According to DFT (PBEsol), Ru (hcp) bicrystal with a (30-35) symmetric tilt boundary, rotation axis [1-210] (remark: not checked against measurements) has a work of separation of 5.49 J/m².
At the DFT (PBEsol) level, C15 Cr2Ti (structure optimized with r2SCAN) shows a ballistic conductance per area (across the (001) plane) of 0.595 ×10¹⁵ S/m², a ballistic conductance per area (across the (110) plane) of 0.604 ×10¹⁵ S/m² and a ballistic conductance per area (across the (111) plane) of 0.599 ×10¹⁵ S/m².
At the r2SCAN + defect scattering theory level, off-center substitutional H at the Si site in MoSi2 (I4/mmm, no. 139) (remark: not checked against measurements; only the initial slope, as a whole at.% may add far less; may not be converged with the cell's size) shows a residual resistivity in the dilute limit (averaged over directions) of 159 μΩ cm per at.%, a residual resistivity in the dilute limit (along a) of 159 μΩ cm per at.% and a residual resistivity in the dilute limit (along c) of 159 μΩ cm per at.%.
At the PBE0-D3(BJ)/SMD//B3LYP-D4 level, the aqueous cleavage of the Si-O bond of Si(OSi(OH)3)2F-OSi(OH)3 (a cluster model of SiO2) by water (3 additional explicit water molecules, pure water, associative mechanism) (remark: this method missed its lab check; in ωB97M-V/SMD it lies below a neighboring minimum, so is no barrier from that side) shows a Gibbs energy of the first transition state relative to the separated reactants (Si-O forms, 25 °C) of 45.1 kJ/mol.
At the DFT (r2SCAN) level, an O atom (bonded to 2 Ga; 3.11 Å from the defect) at interstitial H (charge +1; as a hydroxyl; nearest metals Ga at 2.3 Å, Ga at 2.4 Å, Zn at 2.4 Å, Ga at 2.7 Å and Ga at 2.8 Å) in amorphous Ga-Zn-O with Ga:Zn = 5:1 (remark: such values missed their lab check; a learned potential made the glass; the sign means little, as η is near 1) shows a quadrupole coupling C_Q of ¹⁷O of -4.85 MHz and a field-gradient asymmetry η of 0.96.
At the optB88-vdW on rev-vdW-DF2 geometries level, an ordered monolayer of the thiol C10H5F17S (R-SH → RS* + ½ H2, R = 1H,1H,2H,2H-perfluorodecyl) on pristine Cu(111) (Γ = 3.64 molecules nm⁻², 2/cell) (remark: not checked against measurements; noisy by about 0.05 eV) shows a work function of the uncoated surface of 5.06 eV.
At the hybrid DFT (HSE06) level, a B substitutional on Si in zincblende SiC (3C polytype, charge 0, spin 1/2, about C3v symmetry, nucleus: Si with 4 C at 1.86 to 1.90 Å, 1.86 Å from the atom with the most spin, mean of 3 alike) (remark: the isotropic part lacks core polarization) shows a principal ²⁹Si hyperfine value (smallest in size) of 25.9 MHz, a principal ²⁹Si hyperfine value (middle in size) of 26.4 MHz and a principal ²⁹Si hyperfine value (largest in size) of 28.2 MHz.
According to DFT (r2SCAN), a Co substitutional on Hf in baddeleyite-type HfO2 (total spin moment of 3 μB in the +2 charge state and 2 μB in the +1 charge state, with a metastable structure in the +2 charge state) (remark: the same atoms are lower as another defect; the spin is unsure; one charge would lose its carrier to a band; from an extrapolated curve; such values missed their lab check) has a relaxation energy (charge +2, from the geometry of charge +1) of 0.54 eV and a Huang Rhys factor (charge +2, from the geometry of charge +1) of 15.
At the rev-vdW-DF2 level, the reaction TaI5* + AlI2* → TaI4* + AlI3* on Al-terminated Al3Ta(110) shows a Ta-I distance in the transition state (breaking bond) of 3.32 Å, a I-Al distance in the transition state (forming bond) of 3.16 Å, a magnitude of the transition state's imaginary frequency (rigid slab) of 39 cm-1, a net Bader charge on the adsorbate in the transition state of -2.41 e and a zero-point correction to the forward barrier of -0.01 eV.
At the transition-state theory on r2SCAN+rVV10 level, the reaction acetone → C3H6O* (in which its C bonds to the surface's N) on clean (100) surface of TiN (10 Pa gas pressure, 1.16 nm² cell) (remark: this method missed its lab check on sticking probabilities; the product can fall back, so it assumes a further step that takes 1 s; with estimated vibrations) shows a log10 of the net rate per site in s⁻¹, ignoring competing reactions (150 °C) of -4.2, a log10 of the net rate per site in s⁻¹, ignoring competing reactions (250 °C) of -5.4, a log10 of the net rate per site in s⁻¹, ignoring competing reactions (350 °C) of -6.7 and a log10 of the net rate per site in s⁻¹, ignoring competing reactions (450 °C) of -7.6.
According to RPBE on r2SCAN+rVV10 geometries, WZ Al0.86Sc0.14N(0001) between (0001)-oriented ruthenium plates with no voltage across them (t = 8 cation layers, cation-ordered alloy (minority species in zigzag chains), Ru (hcp) lattice-matched to the film by straining the metal, abrupt monodomain model) (remark: the same calculation in HSE06 missed its lab check) has an electron barrier (interface that the polarization points away from) of 1.70 eV, an electron barrier (interface that the polarization points toward) of 2.01 eV, a hole barrier (interface that the polarization points away from) of 1.82 eV and a hole barrier (interface that the polarization points toward) of 1.51 eV.
According to RPBE-D3//r2SCAN+rVV10, EtOH adsorbed on α-cristobalite SiO2(101) with 4.9 Si-CH3 per nm² (undissociated, 0.61 molecules/nm²) (remark: not checked against measurements) has an adsorption energy (negative if bound) of -0.41 eV.
According to r2SCAN ΔSCF, As on Zn's site in wurtzite ZnO (P63mc) (charge +1, atom: As with 3 O at 1.84 Å, part of the defect) (remark: such values missed their lab check) has a core-level As 3d binding-energy shift (relative to As on Zn's site at charge +3) of -2.10 eV, an initial-state part of the As 3d shift (relative to As on Zn's site at charge +3) of -2.36 eV and a final-state (screening) part of the As 3d shift (relative to As on Zn's site at charge +3) of 0.26 eV.
According to r2SCAN-D4//PBE0-D3(BJ), the gas-phase reaction Cu(hfac)(vtms) + NH3 → Cu(NH2)(vtms) + Hhfac (hfac: hexafluoroacetylacetonato, vtms: vinyltrimethylsilane) (remark: not checked against measurements) has a reaction enthalpy at 298 K of 148.1 kJ/mol.
According to ωB97M-V/SMD//B3LYP-D4, the aqueous cleavage of the In-O bond of InF2(H2O)-OIn(OH)2(H2O) (a cluster model of In2O3) by HF (3 further explicit waters, etchant at 1 mol/L, a path on which the metal first binds the new group) (remark: this method missed its lab check; the metal has fewer neighbors than in many solids, so may react far more easily than its film; the metal may hold too few waters; ωB97M-V's barriers on metals are below measured ones; forms with a further bridge, which can be much lower, were left out) has a Gibbs energy barrier at 25 °C (largest rise from the reactants or any minimum reached first) of 51.1 kJ/mol and a log10 of the Eyring rate per bond in s⁻¹ (25 °C, 1 mol/L of etchant) of 3.8.
According to ωB97X-D3(BJ), the gas-phase reaction CoCp(CO) + SiH3OH → CoH(OSiH3)Cp(CO) (second reactant: a molecular model of a lone silanol, in its smallest model; surface modeled: silica) has a reaction entropy at 298 K and 1 bar of -188.5 J/(mol K) and a zero-point contribution to the reaction enthalpy of 4.3 kJ/mol.
According to RPBE//rev-vdW-DF2, the reaction Al(C2H5)Cl2* → AlCl2* + C2H5* on Al-terminated γ-TiAl(110) (remark: this method puts whole depositions too far uphill) has a reaction energy (each species adsorbed separately) of 0.24 eV.
At the PBEsol with a finer k-mesh on r2SCAN+rVV10 geometries level, a short-circuited capacitor of tetragonal P4mm BaTiO3(001) with Ir-terminated IrAl(001) electrodes (16 cation planes thick, ending in TiO2 below and BaO above, CsCl-type IrAl strained to fit the film, abrupt single-domain model) (remark: not checked against measurements; the electrode is strained by up to 6.2%) shows an energy difference between the polarities (polarized up minus down) of -0.48 J/m².
According to harmonic transition-state theory on r2SCAN+rVV10//rev-vdW-DF2, surface decomposition of CH3CHCH2* to CH3CCH2* + H* on the Si termination of tetragonal-phase WSi2(112) (remark: the same calculation in rev-vdW-DF2 missed its lab check on barriers) has a log10 of the forward rate constant in s⁻¹ (200 °C) of 0.1, a log10 of the forward rate constant in s⁻¹ (300 °C) of 2.4, a log10 of the forward rate constant in s⁻¹ (400 °C) of 4.0, a log10 of the backward rate constant in s⁻¹ (300 °C, per site at unit coverages) of 0.6 and a log10 of the reaction probability per collision from the gas (300 °C) of -2.6.
At the transition-state theory on optB88-vdW//r2SCAN+rVV10 level, the reaction [C5H9O2]* + Ru(EtCp)2 → EtCp* + [C5H9O2]Ru(EtCp) (Ru(EtCp)2 = bis(ethylcyclopentadienyl)ruthenium) at a full inhibitor layer of pivalic acid (bound by tBuCOOH + NH2* → C5H9O2* + NH3; 3.4 per nm²), less one molecule per cell, on amorphous Si3N4 film surface with NH2 and NH site densities of 4.3 and 4.3 nm⁻², respectively (10 Pa gas pressure, 1.16 nm² cell) (remark: not checked against measurements; from a constrained structure, not a true saddle; its edge-sharing tetrahedra may be unusually reactive; one patch of a glass that a learned potential made; the final products' energy is unknown; the slab has a lower form; with estimated vibrations) shows a log10 of the net rate per site in s⁻¹, ignoring competing reactions (150 °C) of -62.9, a log10 of the net rate per site in s⁻¹, ignoring competing reactions (250 °C) of -51.1 and a log10 of the net rate per site in s⁻¹, ignoring competing reactions (350 °C) of -43.1.
At the harmonic transition-state theory on optB88-vdW//rev-vdW-DF2 level, AlH2(CH2CHCH2)(a) → AlH2(a) + CH2CHCH2(a), IrAl(110), Al/Ir termination (remark: the same calculation in rev-vdW-DF2 missed its lab check on barriers; the barrier may be far too high, as the path may not begin at the reactant's lowest pose; an earlier saddle may be higher) shows a log10 of the reaction probability per collision from the gas (300 °C) of 0.0.
At the LAK + Boltzmann transport with a constant mean free path level, CuTi2 (I4/mmm, no. 139) (structure optimized with r2SCAN) (remark: the same calculation in r2SCAN missed its lab check) shows an ordinary weak-field Hall coefficient at 295 K (negative if electron-like) (field along a) of 6.15 ×10⁻¹⁰ m³/C, an ordinary weak-field Hall coefficient at 295 K (negative if electron-like) (field along c) of 1.63 ×10⁻¹⁰ m³/C and an ordinary weak-field Hall coefficient at 295 K (negative if electron-like) (averaged over directions) of 4.64 ×10⁻¹⁰ m³/C.
At the r2SCAN+rVV10 level, the band of the bend of SiH bonded to three Si (4 modes per cell) at the reacting site before the step Si-H* + HfI4 → Si-HfI3* + HI on Si(100)-(2×1):H with one H bonded to each Si of every dimer (in-plane cell area of 1.2 nm²) (remark: not checked against measurements; this method's intensities are noisy on Si and Ge, and weak ones by twofold or more) shows an infrared intensity (per cell, field normal to the surface) of 1.1 km/mol.
At the r2SCAN+rVV10//rev-vdW-DF2 level, AlHF2 on Al/Rh-terminated RhAl(110) (remark: the same calculation in rev-vdW-DF2 missed its lab check) shows an adsorption energy (negative if bound) of -3.03 eV and a formation energy (against Al(s), HF(g) and H2(g)) of -5.20 eV.